DFT results

Within MACE-MPA-0 (machine-learned potential), MnPd4Cu4 in I4/mmm is found to have a compression modulus of 145 GPa.

Within DD-r2SCANH, As substituting for Se (site 2 of 2) in NaCrSe2 in R3m (1 in 14) is found to have a computed largest gap near EF of 0.877 eV, a computed energy of the lowest unoccupied state relative to the highest occupied state of 0.000 eV, a net μ_spin per cell of 20 μ_B and a largest local spin magnetic moment μ_spin of 3.240 μ_B.

the (100) Mg2ZnO3 surface in Cmc21 (14.7 Å thick) was studied in DFT-HSE06, where its E_vac − E_VBM equals 6.48 eV.

A substitutional In impurity at the Au site (InAu) (next to 10 Ag and 2 Au) in Au3Ag7 in P-1 (substitution level 1/9) was studied in DFT-HSE06, where its electronic density of states near the Fermi level (within about 0.4 eV) equals 0.225 states/eV per atom.

Within PBEsol+D3(BJ), Pb substituting for Hg in β-HgS in F-43m (12.5% Pb) is found to have a computed energy of the lowest unoccupied state relative to the highest occupied state of 0.000 eV.

Rh substituting for Ag in delafossite AgInO2 in R-3m (1 in 7) was studied in r2SCAN+rVV10, where its net μ_spin per cell equals 2.004 μ_B.

Within PET-OMat-S (machine-learned potential), the (110) Ru2RhNi2Al5 surface in P4mm (4.2 Å thick) is found to have a surface energy of 1.91 J m-2.

Zr2Ti2As4TeSe3 in C2 was studied in DFT-r2SCAN, where its electronic density of states near the Fermi level (within about 0.4 eV) equals 0.233 states/eV per atom and its alloy formation enthalpy from the Imm2 parent compounds ZrTiAs2Te2 and ZrTiAs2Se2 equals 15.91 meV/atom.

the (100) Sc5SbSe5 surface in C2/m (5.8 Å thick) was studied in TM (remark: doubtful: it includes the strain energy of another functional's geometry), where its surface energy equals 1.52 J m-2.

Within DFT-r2SCAN, a (100) thin film of VCo4Ga3 (film thickness ~8 Å, {110}-oriented with respect to the parent cubic axes) (remark: doubtful) is found to have an electronic density of states near the Fermi level (within about 0.2 eV) of 0.598 states/eV per atom, a spin polarization around the Fermi energy of 2.38 % and a largest local spin magnetic moment μ_spin of 1.058 μ_B.

the (110) IrRh surface in Pmmn (6.6 Å thick) was studied in DFT-r2SCAN, where its surface energy equals 2.41 J m-2.

Within DFT-r2SCAN, MgPb3S2SeTe in I4mm is found to have a volume per atom of 28.2 Å3/atom.

Au substituting for Cu in MgCu2SiSe4 in Pmn21 (1 in 8) was studied in PET-OMat-S (machine-learned potential), where its substitution energy equals 0.54 eV.

Within DFT-PBEsol, the (110) surface of MgTiZn2 in Fm-3m (4.5 Å film) is found to have an electronic density of states near the Fermi level (within about 0.2 eV) of 1.074 states/eV per atom.

Within N12-SX, the (100) AgCu2PSe4 surface in I-42m (11.4 Å thick) is found to have a computed minimum vertical band gap of 1.946 eV.

Within DFT-r2SCAN, B2 YIn in Pm-3m is found to have an electronic density of states near the Fermi level (within about 0.4 eV) of 0.534 states/eV per atom.

A substitutional As impurity at the O site (AsO) (3-fold site) in sodalite-type Ca4Al6O13 (substitution level 1/26) was studied in DD-r2SCANH, where its computed largest gap near EF equals 4.447 eV, its computed energy of the lowest unoccupied state relative to the highest occupied state equals 4.447 eV, its net μ_spin per cell equals 1 μ_B and its largest local spin magnetic moment μ_spin equals 0.426 μ_B.

Within DFT-r2SCAN, a neutral La vacancy in antiperovskite La3InO in Pm-3m (40-atom cell) is found to have an average outward displacement of the defect's nearest neighbors of 0.023 Å and a maximum change in position of a host atom of 0.136 Å.

Within DFT-r2SCAN, a neutral C vacancy defect (VC) (site 1 of 2) in ZrNb2C3 in Immm (30-atom supercell, elemental reference states) is found to have an energy of formation of 0.33 eV.

The neutral Cs self-interstitial (Cs_i) in CsK2CoO2 in I4/mmm (30-atom simulation cell) was studied in DFT-r2SCAN, where its largest local spin magnetic moment μ_spin equals 1.787 μ_B.

A substitutional Zr impurity at the Nb site (ZrNb) in Ta2NbCN2 in P3m1 (substitution level 1/4) was studied in r2SCAN+SOC, where its substitution energy equals 0.28 eV.

Within DFT-r2SCAN, a substitutional Pb impurity at the Ga site (PbGa) in wurtzite-derived beta-CuGaO2 (substitution level 1/8) is found to have a net μ_spin per cell of 1 μ_B and a largest local spin magnetic moment μ_spin of 0.373 μ_B.

Within DFT-PBEsol, Rh7Pt5 in C2/m is found to have a unit cell dimension a of 11.52 Å, a lattice parameter b of 3.828 Å and a c-axis lattice parameter of 8.599 Å.

Nb2MoCo in P4/mmm was studied in DFT-PBEsol, where its net magnetic moment μ equals 0.00 Bohr magnetons per atom.

A substitutional S impurity at the I site (SI) (site 2 of 2) in EuLaI4 in C2/c (substitution level 1/16) was studied in DFT-PBEsol (remark: doubtful), where its electronic density of states near the Fermi level (within about 0.4 eV) equals 0.426 states/eV per atom and its spin polarization around the Fermi energy equals 63.24 %.

A neutral Hf vacancy defect (VHf) (4-fold site) in Hf5IrGa2 in Fmmm (32-atom simulation cell) was studied in DFT-HSE06, where its electronic density of states near the Fermi level (within about 0.4 eV) equals 0.764 states/eV per atom.

Within SOGGA, a (111) thin film of Y2FeGa6 (thickness ≈ 15 Å, indices referred to the ordered cell, In substituted for the outermost Ga) is found to have an electronic density of states near the Fermi level (within about 0.2 eV) of 0.496 states/eV per atom, a spin polarization around the Fermi energy of -38.91 % and a largest local spin magnetic moment μ_spin of 2.134 μ_B.

Within DFT-r2SCAN, a substitutional Hg impurity at the Zn site (HgZn) in CaScZn4 in F-43m (substitution level 1/16) is found to have an electronic density of states near the Fermi level (within about 0.4 eV) of 0.490 states/eV per atom.

Within DFT-r2SCAN, Pd8SbP2 in C2/m is found to have a volume per atom of 15.4 Å3/atom.

BaCu2In in P63/mmc was studied in DFT (LDA), where its electronic density of states near the Fermi level (within about 0.2 eV) equals 0.582 states/eV per atom, its G_VRH equals 21.09 GPa, its polycrystalline Young's modulus (Hill) equals 56.01 GPa, its elastic tensor component C11 equals 117.5 GPa, its elastic tensor component C12 equals 61.62 GPa and its elastic tensor component C13 equals 23.46 GPa.

Within r2SCAN-L, Ba3Zn2P4 in C2/m (remark: doubtful: it includes the strain energy of another functional's geometry) is found to have an E_f of -0.98 eV atom⁻¹.

In4B4P2Sb5As in Fmm2 was studied in DFT (LDA) (remark: doubtful: it includes the strain energy of another functional's geometry), where its E_f equals 0.27 eV atom⁻¹.